Simulation summary

HSE06 hybrid DFT predicts that Ba3FeSb2O6 (10-10) (P-3m1) (10.0 Å film) (remark: not the ground state) has a maximum local spin moment of 3.596 μ_B.
r2SCAN meta-GGA predicts that Ga replacing Nb (Ga_Nb) in m-LaNbO4 (1 in 4) has a total spin moment ms of the cell of 2 μ_B and a maximum local spin moment of 0.698 μ_B.
HSE06 hybrid DFT predicts that Na replacing In (Na_In) in thortveitite-type In2Si2O7 (1 in 6) has a computed max. energy gap near EF of 3.688 eV, a computed E_LUMO − E_HOMO of 0.201 eV, a total spin moment ms of the cell of 2 μ_B and a maximum local spin moment of 0.328 μ_B.
HSE06 hybrid DFT gives a neutral Zr vacancy (V_Zr) (next to 3 Hf, 12 Zn and 1 Zr) in ordered Hf0.25Zr0.75Zn2 (P3m1) (36-atom cell, from the pure elements) (remark: doubtful: it includes the strain energy of another functional's geometry) an E_form of 1.59 eV.
DFT-LDA predicts that a (10-10) slab of MgAl2B6 (about 14 Å thick ({11-20} on the underlying hexagonal axes), with Ga for the outermost Al) has a D(E) averaged from about 0.2 eV below to about 0.2 eV above EF of 0.179 states/eV per atom.
r2SCAN meta-GGA predicts that a neutral Ge vacancy (V_Ge) (site 3 of 4) in ordered Hf2.5Ti2.5Ge3 (Amm2) (32-atom cell) has an average outward displacement of the defect's nearest neighbors of -0.028 Å and a maximum host-atom displacement of 0.111 Å.
DFT (PBEsol) predicts that LiUFe4P4 (Cmmm) has a formation energy from the elements of -0.80 eV atom⁻¹.
PBE0 predicts that S replacing Se (S_Se) (next to 1 In) in YInSe3 (R3m) (1 in 21) has a computed max. energy gap near EF of 2.220 eV and a computed E_LUMO − E_HOMO of 2.220 eV.